Calculated properties

Task: estimate the r²SCAN+rVV10 result for tetragonal PdHf₂ [I4/mmm, No. 139].
Answer: net magnetic moment μ 0.00 μB/atom

Task: estimate the r²SCAN+rVV10 result for CaH4As2O8 [P-1].
Answer: net magnetic moment μ 0.00 μB/atom

Task: estimate the r²SCAN+rVV10 result for rhombohedral Cd₄HgTe₅ [R3m, No. 160].
Answer: net magnetic moment μ 0.00 μB/atom

Task: estimate the HSEsol result for monoclinic Zn₂Si₂AsP₃ [C2, No. 5].
Answer: net magnetic moment μ 0.00 μB/atom

Task: estimate the DFT (r2SCAN) result for tetragonal Zn₃PtTb₄ [P4/mmm, No. 123] (remark: 4f moments left out).
Answer: net magnetic moment μ 0.00 μB/atom

Task: estimate the hybrid DFT (HSE06) result for hexagonal Bi₃TeO₉B [P6₃, No. 173].
Answer: net magnetic moment μ 0.00 μB/atom

Task: estimate the hybrid DFT (HSE06) result for beta-Sr2SiO4 [P21/c].
Answer: net magnetic moment μ 0.00 μB/atom

Task: estimate the r²SCAN+D4 result for Sc4GeTe4 [C2/m].
Answer: net magnetic moment μ 0.00 μB/atom

Task: estimate the DFT (r2SCAN) result for ZrV2H4 [I41/a] (remark: the magnetic order is undecided).
Answer: net magnetic moment μ 0.00 μB/atom

Task: estimate the r²SCAN+U result for inverse spinel Ga₂FeO₄ [Imma, No. 74].
Answer: net magnetic moment μ 0.00 μB/atom

Task: estimate the DFT (r2SCAN) result for tetragonal In₂Mg₄N [I4₁/amd, No. 141].
Answer: net magnetic moment μ 0.00 μB/atom

Task: estimate the r²SCANh result for Be2Ge2AsP3 [C2].
Answer: net magnetic moment μ 0.00 μB/atom

Q: What does DFT (r2SCAN) give for YTaRu2 [Fm-3m]?
A: The net magnetic moment μ is 0.00 μB/atom.

Q: What does DFT (PBEsol) give for cubic In₄Ni₄Sr₃ [I4̄3m, No. 217]?
A: The net magnetic moment μ is 0.00 μB/atom.

Task: estimate the r²SCAN+rVV10 result for orthorhombic Na₂SiO₃ [Cmc2₁, No. 36].
Answer: net magnetic moment μ 0.00 μB/atom

Task: estimate the DFT (r2SCAN) result for rhombohedral GdKO₂ [R3̄m, No. 166].
Answer: net magnetic moment μ 0.00 μB/atom

Q: What does r²SCAN+rVV10 give for triclinic NbBi₃O₇ [P1̄, No. 2]?
A: The net magnetic moment μ is 0.00 μB/atom.

Q: What does DFT (r2SCAN) give for La2Pd6Sb [R-3m]?
A: The net magnetic moment μ is 0.00 μB/atom.

Task: estimate the DFT (r2SCAN) result for monoclinic TiHf₂N₂ [C2/m, No. 12].
Answer: net magnetic moment μ 0.00 μB/atom

Task: estimate the DFT (PBEsol) result for wurtzite ZnO.
Answer: net magnetic moment μ 0.00 μB/atom
Experiment gives ZnO (P63mc) a saturation moment per atom of 0.0045 μB (298 K, defect-induced magnetism, 480 nm thick film, maximum versus thickness; bulk is diamagnetic, SQUID magnetometry).

Q: What does DFT (r2SCAN) give for cubic CdNi₄Yb [F4̄3m, No. 216] (remark: the magnetic order is undecided)?
A: The net magnetic moment μ is 0.24 μB/atom.

Task: estimate the DFT (r2SCAN) result for rhombohedral HgBiO₃ [R3, No. 146].
Answer: net magnetic moment μ 0.00 μB/atom

Q: What does DFT (r2SCAN) give for Co2Al [P-3m1]?
A: The net magnetic moment μ is 0.96 μB/atom.

Task: estimate the DFT (r2SCAN) result for Sr3Cu2Si3 [Cmcm].
Answer: net magnetic moment μ 0.00 μB/atom